First-principles data

gaseous VI, name: vanadium monoiodide / ωB97X-D3(BJ) / V-I internuclear distance: 2.558 Å